Simulation summary

Formula; Symmetry; Case; Functional; Remark; Result
CoNi2Si6(11-20) slab; P-3m1, #164; 7.6-Å-thick slab; DFT-PBE; -; "mean nearest-neighbour (NN) spacing 2.321 Å; film thickness measured between the outermost atomic centers 5.848 Å; minimum nearest-neighbour distance 2.296 Å"
boron nitride (BN); Fmm2, #42; atomically thin sheet, 1-layer; HSE03; -; ionization potential 6.49 eV
Sc3GaAlN5; I4mm, #107; -; DFT-r2SCAN; -; electron effective mass 0.28 m0
ordered Ge0.75Si0.25(10-10) slab; P6_3mc, #186; 7.0 Å layer with hydrogen surface passivation; PW91; -; CBM depth below vacuum 3.62 eV
GeSi2O6; C2, #5; nitrogen dopant on an oxygen site (NO) (site 3 of 3), 2.78% N doping; HSE06@PBE; doubtful; calculated widest band gap in the vicinity of the Fermi level 3.109 eV
germanium(II) telluride (GeTe); -; (11-20)-oriented film, thickness of about 13 Å, with substitution of the outermost Ge by Pb; rev-vdW-DF2; -; CBM depth below vacuum 3.90 eV
CoAl7; P-6m2, #187; -; DFT-PBE; -; "density of states within about 0.4 eV of the Fermi energy 0.483 states/eV per atom; degree of spin polarisation around EF -5.96 %; maximum spin magnetic moment on a single atom 0.388 Bohr magnetons"
InGaPSb; Pmm2; -; vdW-DF2; -; calculated Eg 0.00 eV
MoSeS; C2/m; -; r2SCAN+rVV10; -; calculated minimum direct band gap 1.568 eV
NiCu; C2/m, #12; -; EAM (force field); -; volume 11.3 Å3/atom
silicon(IV) oxide (SiO2); P1, #1; neutral missing oxygen atom (VO) (site 6 of 8), cell size N_atoms = 24; DFT-PBEsol; -; "mean outward NN displacement Δr around the defect -0.187 Å; greatest distance moved by any host atom 0.294 Å"
indium gallium zinc oxide (InGaZnO4); R3m, #160; (11-20) surface, 5.0-Å-thick slab; DFT-PBEsol; -; "mean nearest-neighbour (NN) spacing 1.936 Å; film thickness measured between the outermost atomic centers 3.554 Å; minimum nearest-neighbour distance 1.839 Å"